Within RPBE//r2SCAN+rVV10, the etch step (*O)3Si(CH3) + HF(g) + HF(g) → (*O)2SiF(CH3) + *OH + HF(g) (HF breaking the Si-O back bond, with a second HF as the proton's relay) on amorphous SiO2 slab with 4.1 Si-bound CH3 groups per nm² of surface (reacting Si initially has nearest neighbors O at 1.61, 1.64 and 1.66 Å and C at 1.84 Å and loses its bond to the one at 1.66 Å, 1.45 nm² cell) (remark: not checked against measurements; a better way to the gas may need less; may include the release of crowding strain; one patch of a glass that a learned potential made; one site of one small amorphous model) is found to have a desorption energy of the gaseous product of 0.09 eV.

the gas-phase dissociation NiF(acac) → Ni(acac) + F (acac: acetylacetonato) was studied in B2GP-PLYP-D3(BJ)//ωB97X-D3(BJ) (remark: not checked against measurements), where its bond dissociation energy at 0 K equals 4.18 eV.

Within rev-vdW-DF2, SiClF on (110)-oriented tetragonal MoSi2 with a mixed Mo/Si terminating layer is found to have a net Bader charge on the adsorbate of -0.15 e, a work function change on adsorption (one adsorbate per 1.25 nm²) of 0.35 eV and a highest harmonic wavenumber of the adsorbate of 814 cm-1.

CNH on the Sc/Si-terminated ScSi(010) surface (c < a < b setting) was studied in r2SCAN+rVV10//rev-vdW-DF2 (remark: the same calculation in rev-vdW-DF2 missed its lab check), where its formation energy (against CH4(g), NH3(g) and H2(g)) equals 1.66 eV.

one adsorbed F atom on an Cu(100) substrate was studied in transition-state theory on RPBE with r2SCAN+rVV10's prefactor (remark: the same calculation in r2SCAN+rVV10 missed its lab check on barriers; only a scale, as the barrier is under 3 kT), where its rate per path of hopping in the easiest direction (100 °C) equals 1.4e+11 s⁻¹, its rate per path of hopping in the easiest direction (250 °C) equals 3.1e+11 s⁻¹ and its rate per path of hopping in the easiest direction (400 °C) equals 4.9e+11 s⁻¹.

the electron-induced dipolar dissociation of gaseous NFCl into Cl⁻ and NF⁺ was studied in CCSD(T)//ωB97X-D3(BJ) (remark: not checked against measurements), where its thermochemical threshold energy at 0 K equals 10.62 eV.

Within optB88-vdW//r2SCAN+rVV10, the reaction [C4H7O]* + Hf(MeCp)2Me(OMe) → Me* + [C4H7O]Hf(MeCp)2(OMe)* (Hf(MeCp)2Me(OMe) = methoxo(methyl)bis(methylcyclopentadienyl)hafnium) at a full inhibitor layer of butanal (bound by butanal → C4H7O* + ½ H2; 4.0 per nm²), less one molecule per cell, on bare W(110) slab (1.48 nm² periodic slab model) (remark: not checked against measurements) is found to have a reaction energy (from the separated reactants to the adsorbed products) of -1.04 eV.

Within r2SCAN + T-matrix and Boltzmann transport, tin substituting for hafnium in m-hafnium dioxide (charge state 0, defect concentration 1×10²⁰ cm⁻³, orientational average) (remark: this method missed its lab check; the host's anharmonic force constants fit less well than usual) is found to have a lattice thermal conductivity at 200 K of 19.6 W/(m K), a lattice thermal conductivity at 400 K of 9.13 W/(m K) and a lattice thermal conductivity at 600 K of 6.16 W/(m K).

Within r2SCAN, an In atom (bonded to 5 O; 3.66 Å from the defect) at an O vacancy holding one H (charge +1; as H on metal; the missing O was bonded to 1 In and 3 Zn; nearest metals Zn at 1.7 Å, In at 2.2 Å, Zn at 2.4 Å, Zn at 2.5 Å and In at 3.3 Å) in amorphous In-Zn mixed oxide with a molar In-to-Zn ratio of 1:1 (remark: not checked against measurements; a learned potential made the glass; without the cell's charged background, about 0.2 eV higher per unit of positive charge; with the core hole its sign may differ) is found to have an initial-state In 1s binding-energy shift (relative to its element's mean in the defect-free film) of -0.21 eV and an initial-state In 1s binding-energy shift (relative to the same atom without the defect) of -0.02 eV.

an isolated pair of neutral Kr and In atoms (lowest electronic state found, relative to the separate atoms) was studied in scalar-relativistic MP2 (remark: not checked against measurements), where its interaction energy (2.6 Å apart) equals 0.734 eV, its interaction energy (2.8 Å apart) equals 0.346 eV, its interaction energy (3 Å apart) equals 0.143 eV, its interaction energy (3.25 Å apart) equals 0.024 eV and its interaction energy (3.5 Å apart) equals -0.022 eV.

dissociation of adsorbed Rh(cyclo[CCHCHCHCH]) into Rh* and cyclo[CCHCHCHCH]* on Rh(111) was studied in harmonic transition-state theory on rev-vdW-DF2 (remark: this method missed its lab check on barriers), where its log10 of the forward rate constant in s⁻¹ (200 °C) equals 3.1, its log10 of the forward rate constant in s⁻¹ (300 °C) equals 4.8, its log10 of the forward rate constant in s⁻¹ (400 °C) equals 6.0 and its log10 of the backward rate constant in s⁻¹ (300 °C, per site at unit coverages) equals 11.6.

the third TS in the Ga-O bond-breaking reaction between HF2⁻(aq) and the Ga2O3 model cluster Ga(OH)F(H2O)-OGa(OH)2(H2O) (3 further explicit waters, etchant at 1 mol/L, a path on which the metal first binds the new group; at this point: Ga-O breaks) was studied in B3LYP-D4/C-PCM, where its Ga-O distance (bond to the leaving group) equals 2.991 Å and its magnitude of the imaginary frequency equals 89 cm-1.